BEEF-vdW on rescaled rev-vdW-DF2 geometries predicts that Mo in place of one Al atom 4.2 Å below the Al/Ru-terminated RuAl(110) surface (remark: the same calculation in rev-vdW-DF2 missed its lab check on pure metals) has a substitution energy of Mo for Al relative to bulk Mo and bulk Al of 0.66 eV.
HSE06 gives nitrogen vacancy near the Si3N4/Si(111) interface (depth 5.4 Å from interface 1 into amorphous Si3N4, site bonded to 3 Si, EF at VBM(Si), relative to gas-phase N2 molecules) (remark: one site in one model; not checked against measurements) a formation energy (q = +1) of 2.72 eV and a formation energy (q = 0) of 4.05 eV.
RPBE//rev-vdW-DF2 gives the reaction Al(CH3CH(CH2)CH3)3* → Al(CH3CH(CH2)CH3)2* + CH3CH(CH2)CH3* on Al/Ni-terminated NiAl(110) precovered with 1.2 acac per nm² (1.64 nm² cell, acac: acetylacetonate) (remark: the saddle has no imaginary mode on a rigid slab; the top lies below the separated reactants or products) a transition-state energy relative to the gas-phase reactant of 1.24 eV.
r2SCAN+rVV10 on r2SCAN geometries gives amorphous SiOₓ (x = 1.5) containing one interstitial Ge atom (charge state 0, averaged over the lowest-energy site in each cell) (remark: not checked against measurements; the glass is a bond-switching model) a solution energy with respect to elemental bulk Ge of 1.86 eV and a solution energy referenced to the isolated Ge atom of -2.20 eV.
r2SCAN+rVV10//rev-vdW-DF2 predicts that the reaction Mo(N(CH3)2)4(g) + 24/13 SiH4(g) → Mo(s) + 24/13 SiH3N(CH3)2(g) + 24/13 HN(CH3)2(g) + 4/13 C2H6(g) + 2/13 N2(g) (remark: this method missed its lab check, putting depositions too far uphill) has a ΔEel for the reaction of -2.36 eV, a ΔrG at 200 °C, pi = 1 bar for every gas of -3.29 eV, a ΔrG at 300 °C, pi = 1 bar for every gas of -3.52 eV and a ΔrG at 400 °C, pi = 1 bar for every gas of -3.74 eV.
r2SCAN on HSE06 geometries gives the vacancy–Cu complex (VO–CuZn) in zinc oxide (ZnO) (charge 0, spin 1/2, about Cs symmetry, nucleus: Zn with 3 O at 2.00 to 2.01 Å, 2.99 Å from the atom with the most spin) (remark: this charge is never the stable one) a CQ(⁶⁷Zn) of 7.36 MHz and an integrated spin magnetization in the atom's Voronoi volume of 0.023 electrons.
transition-state theory on HSE06-D3(BJ)//r2SCAN+rVV10 predicts that the reaction SiH2Cl2(g) + NH2* → NH(SiH2Cl)* + HCl(g) (exchange with a surface group; the two bonds swap partners) at a surface Ga atom on GaN (10-10) surface, otherwise clean (co-adsorbed H on an adjacent N, slab supercell with 1.32 nm² surface area per side) (remark: not checked against measurements; a barrierless path may exist; a lower path may exist; the products lie above the transition state) has a log10(k/s⁻¹) from an intermediate at 700 °C of 6.3, a log10(k/s⁻¹) from an intermediate at 900 °C of 7.7 and a log10(k/s⁻¹) from an intermediate at 1100 °C of 8.7.
LAK on r2SCAN geometries gives an O atom (bonded to 2 In and 1 Ga; to 2 In and 2 Ga without the defect; 1.68 Å from the defect) at interstitial H (charge +1; as a hydroxyl; nearest metals Ga at 2.5 Å, In at 2.7 Å, In at 2.7 Å, Ga at 2.8 Å and In at 3.1 Å) in amorphous InGaO_x (In/Ga = 1/1) (remark: such values missed their lab check; a learned potential made the glass) a ¹⁷O QCC (C_Q) of 3.02 MHz.
HSE06 on r2SCAN geometries predicts that interstitial H at the Ga core of the 60° perfect dislocation in gallium arsenide (GaAs) (F-43m, cubic) (Burgers vector 1/2⟨110⟩, line along ⟨110⟩, glide plane (111), core structure: glide set, with a 5/7 ring and a single period, one defect per 16.0 Å of line) (remark: not checked against measurements; includes the potential of a charged line, which depends on the cell) has a charge transition level ε(+1/-1) at the dislocation core, relative to the bulk VBM of 0.39 eV.
r2SCAN ΔSCF on r2SCAN+rVV10 geometries predicts that a surface Ge atom (bonded to 3 O of the adsorbate; 2.4 Å above the adsorbate-free surface's top heavy atom) beside reacted RuO4 (split into GeHO3Ru (with GeH from the slab, on Ge) and O (on Ge)) on H–Ge(100)(2×1) with one Ge–H bond per dimer atom (θ = 0.78 nm⁻²) (remark: its lab check passed, but had no case like this; a 3p hole stands in for the 3d one; other products may be lower) has a Ge 3d5/2 BE (vs. E_vac of the adsorbate-free surface, one-point calibration to experiment) of 34.55 eV, a Ge 3d5/2 core-level shift with respect to the substrate line of 0.90 eV, a Ge 3d5/2 initial-state shift vs. the substrate line of -0.33 eV and a relaxation contribution to the Ge 3d5/2 chemical shift with respect to the substrate peak of 1.23 eV.
r2SCAN predicts that an O atom (bonded to 3 Zn; to 1 In and 3 Zn without the defect; 2.92 Å from the defect) at interstitial H (charge -1; as H on metal; nearest metals Zn at 1.6 Å, In at 1.9 Å, Ga at 2.5 Å, Ga at 3.0 Å and Ga at 3.4 Å) in amorphous In-Ga-Zn oxide (In:Ga:Zn = 1:1:2) (remark: such values missed their lab check; a learned potential made the glass; usually not the lowest form at this charge; includes a lasting rearrangement of the glass) has a ¹⁷O QCC (C_Q) of 2.65 MHz and an EFG asymmetry parameter η of 0.55.
PBEsol on HSE06 geometries predicts that La on Hf's site next to Nb on Hf's site in monoclinic HfO2 (P21/c) (charge +2, spin 1, about C1 symmetry, nucleus: Hf with 7 O at 2.02 to 2.51 Å, 6.39 Å from the atom with the most spin) has an integrated spin magnetization in the atom's Voronoi volume of -0.009 electrons.
transition-state theory on RPBE with PBEsol's prefactor predicts that a single Mg adatom at a type-A step edge (square microfacet) of Ti(0001) (remark: the same calculation in r2SCAN+rVV10 missed its lab check on barriers; only a scale, as the barrier is under 3 kT) has a k_edge per path for hopping along the step foot (T = 400 °C) of 2.8e+11 s⁻¹.
r2SCAN+rVV10 gives the reaction La-O + NH3 → La-NH2 + H-O of one molecule with one La-O bond in La2Hf2O7 in the amorphous state (reaction at the bond whose TS lies lowest of those examined) (remark: barely checked against measurements; a learned potential made the glass; probably about 0.2 eV too low, to judge by coupled cluster on molecules; the search is unsure in glasses with a metal) an activation energy Ea from the lowest-energy pre-reaction state at the bond of 0.15 eV.
r2SCAN+rVV10 gives the reaction O-H* + O-Fe(C5H5)* → (O)2Fe* + CpH (later ligand exchange; following O-H* + FeCp2 → O-Fe(C5H5)* + CpH; the grafted Fe is bonded to one O and one OH of the surface) on a-SiO2 surface, OH coverage 4.1 nm⁻² (lateral cell area of 1.45 nm²) (remark: a structure isn't fully relaxed; one patch of a glass that a learned potential made) a TS distance between the H and C atoms that become bonded of 1.45 Å, a TS distance between the Fe and O atoms that become bonded of 1.93 Å, a transition-state interatomic distance of the O–H bond broken in the reaction of 1.46 Å, a TS bond length r(Fe–C), shortest of 5 bonds broken in the reaction of 1.98 Å, a TS bond length r(Fe–C), longest of 5 bonds broken in the reaction of 2.04 Å and a lower bound on the imaginary frequency of the transition state of 986 1/cm.
r2SCAN+rVV10 gives the band of the N-Si stretch of Si bonded to three C and N (mixed with the Ti-N stretch of N bonded to Si and five Ti; motion of the slab's own bonds; one mode per cell) at the reacting site after the step SiMe3Cl → SiMe3* + Cl* on bare TiN(100) (1.2 nm² cell) (remark: not checked against measurements; the product may have lower forms) a surface-normal component of the infrared intensity per cell of 24 km/mol.
r2SCAN gives an O atom (bonded to 3 Ga; 3.56 Å from the defect) at interstitial H (charge -1; as a hydroxyl; nearest metals Ga at 2.4 Å, Ga at 2.5 Å, Ga at 2.5 Å, Ga at 2.7 Å and Ga at 2.8 Å) in amorphous InGaO_x (In/Ga = 1/5) (remark: such values missed their lab check; a learned potential made the glass; metals trap two of the electrons, and in HSE06 such forms are almost never as stable as charge +1; the sign means little, as η is near 1) a ¹⁷O QCC (C_Q) of 4.76 MHz and an EFG asymmetry parameter η of 0.96.
binary-encounter-Bethe (BEB) theory on Hartree-Fock orbitals with an ωB97M-V threshold predicts that gaseous SnH3(NiPr2) (name: (diisopropylamido)trihydridotin) (remark: this method missed its lab check) has a maximum total EI cross section of 23.0 Å².
rev-vdW-DF2 predicts that SiH4 on Ni/Si-terminated NiSi(111) with 6.9 preadsorbed Cl atoms/nm² (lateral cell area: 1.16 nm²) has a minimum adsorbate–surface Si–Ni distance of 2.84 Å, a minimum adsorbate–surface H–Ni distance of 1.65 Å and a maximum Si-H bond length within the adsorbate of 1.56 Å.
r2SCAN gives hafnium (Hf) (P63/mmc, hexagonal) (under [2-1-10] uniaxial tensile stress) a dilatation at 1% applied strain in tension of 0.5 %, a dilatation at 2.5% applied strain in tension of 1.1 %, a dilatation at 5% applied strain in tension of 2.0 %, a dilatation at 6.2% applied strain in tension of 2.2 %, a dilatation at 6.9% applied strain in tension of 2.3 % and a dilatation at 7.5% applied strain in tension of 2.2 %.
r2SCAN+rVV10 gives the reaction Si-H + NH3 → Si-NH2 + H2 of one molecule with one Si-H bond in silicon-rich hydrogenated amorphous silicon nitride (SiN:H) with 13% H (modelled as Si52N56H16) (at one 1.48 Å bond picked for a low transition state, with the attacked Si bonded to 1 H and 3 N, and the leaving H to 1 Si, before the molecule comes) (remark: the glass is a bond-switching model) a net charge on the attacked Si by Bader partitioning of 2.98 e and a Bader charge q(H) of the leaving atom of -0.67 e.
r2SCAN+rVV10 on rescaled r2SCAN geometries gives Br at a vacancy trap site in tungsten (W) (Pm-3n, cubic) (the lowest of the inequivalent W sites, equilibrium vacancy concentration, 1 bar Br2, compound formation suppressed) (remark: not checked against measurements) a log₁₀ ceq (dissolved Br atoms per host atom, T = 100 °C) of -71.4, a log₁₀ ceq (dissolved Br atoms per host atom, T = 400 °C) of -41.5 and a log₁₀ ceq (dissolved Br atoms per host atom, T = 800 °C) of -27.5.
transition-state theory on r2SCAN+rVV10 predicts that the reaction Hf-O + CH3OH → Hf-OCH3 + H-O of one molecule with one Hf-O bond in HfSiO4 in the amorphous state (for one 1.87 Å Hf–O bond selected for low product energy, attacked Hf coordinated by 6 O, leaving O by 2 Hf, Hf–O–Hf angle 149°) (remark: not checked against measurements; a learned potential made the glass; other bonds change too; the attacked bond doesn't fully break; no tunnelling or back reaction) has a base-10 logarithm of the ZPE-inclusive rate prefactor in s⁻¹ at 25 °C of 14.7, a base-10 logarithm of the ZPE-inclusive rate prefactor in s⁻¹ at 400 °C of 13.8 and a base-10 logarithm of the ZPE-inclusive rate prefactor in s⁻¹ at 900 °C of 13.5.
r2SCAN gives a Zn atom (bonded to 4 O; 3.60 Å from the defect) at an O vacancy holding one H (charge -1; as H on metal; the missing O was bonded to 4 Zn; nearest metals Zn at 1.6 Å, Zn at 1.8 Å, Zn at 1.8 Å, Zn at 2.3 Å and Zn at 3.1 Å) in amorphous In-Ga-Zn-O (In:Ga:Zn = 1:3:6) (remark: not checked against measurements; a learned potential made the glass; metals trap two of the electrons, and in HSE06 such forms are almost never as stable as charge +1; without the cell's charged background, about 0.2 eV higher per unit of positive charge; with the core hole its sign may differ) an initial-state ΔBE(Zn 1s) vs. the Zn mean in the defect-free film of -0.07 eV and a change in the atom's initial-state Zn 1s binding energy on introducing the defect of -0.07 eV.
r2SCAN gives brittle cleavage along a (111) sheet of Zr solutes occupying Ir lattice sites in iridium (Ir) (Fm-3m, cubic) (3.91 Zr atoms/nm² (1 per 4 primitive surface cells), charge-neutral supercell, cleaved between atomic layers 2.22 Å apart, Zr on the relaxed cleavage surface) an electron work function (of the face with Zr) of 4.68 eV.
DD-PBE0 predicts that O_i in a-In-Ga-Zn-O (In:Ga:Zn = 2:1:2) (at a site where it rests at charge 0 as a peroxide ion, with O bonded to Zn at 2.10 Å, In at 2.20 Å, In at 2.23 Å, and O bonded to In at 2.30 Å, In at 2.41 Å, In at 2.44 Å, Fermi level at the conduction band minimum, against ½O2) (remark: a learned potential made the glass; not checked against measurements, and a related check on crystals missed; one site in one model) has a defect formation energy, q = 0 of 1.01 eV and a defect formation energy, q = -2 of -1.55 eV.
r2SCAN predicts that interstitial S in MoN (Pnma) (most stable site, S takes a site of N and pushes that atom out, S next to 6 Mo and 7 N, host N displaced off the lattice sites) (remark: rough, from a coarse k-mesh) has a defect relaxation volume of 18.9 Å³.
HISS predicts that O-site F in amorphous Ga-Zn mixed oxide ([Ga]:[Zn] = 2:1) (averaged across sites, EF at the CBM, relative to half the F2 and half the O2 energies) (remark: a learned potential made the glass; not checked against measurements) has a defect formation energy, q = +1 of 0.31 eV and a defect formation energy, q = -1 of 0.29 eV.
r2SCAN gives Cd-site-doped CdTe (F-43m) with 2.3×10²⁰ Li atoms per cm³ (1.56% of that sublattice) (r2SCAN+rVV10-optimized lattice of the undoped material, ordered uncharged dopants) (remark: not checked against measurements) a spin-orbit correction to the Fermi level's depth below the valence band maximum of the undoped host with rigid bands at the same hole density of 0.075 eV.
a mean-field microkinetic model on r2SCAN+rVV10//rev-vdW-DF2 (worse than guessing on published processes) predicts that thermal ALD of Ni on Ni(111) from Ni(acac)2, then CH3CH2I, then H2 (doses: 10 Pa for 2 s then 100 Pa for 10 s then 100 Pa for 10 s, with 5 s purges, acac: acetylacetonate) (remark: this model missed its lab check; the model has no sink for the precursor's carbon, so any that stays limits growth; no sign that the precursor is stable) has an atomic layer deposition window, upper temperature (scanned 50–400 °C) of 400 °C.
r2SCAN predicts that an In atom (bonded to 6 O; to 5 O without the defect; 2.58 Å from the defect) at interstitial H (charge +1; as a hydroxyl; nearest metals Ga at 2.4 Å, In at 2.6 Å, In at 2.7 Å, In at 3.0 Å and Ga at 3.1 Å) in amorphous InGaO_x (In/Ga = 1/2) (remark: such values missed their lab check, which had only other elements; a learned potential made the glass) has a ¹¹⁵In NQCC (C_Q) of 178 MHz and an EFG asymmetry parameter η of 0.69.
HISS + one-dimensional multiphonon theory with HSE06 coupling gives the Si–Ge complex (Si_i–Ge_Si) in silicon (Si) (net magnetization 0 μB (q = +2), 1 μB (q = +1)) (remark: one charge is never the lowest (negative U); the carrier changes its orbital on the way; such values missed their lab check badly, and real capture can be far faster) a direct MPE hole capture cross section at 300 K (initial charge +1) of 1.1e-18 cm².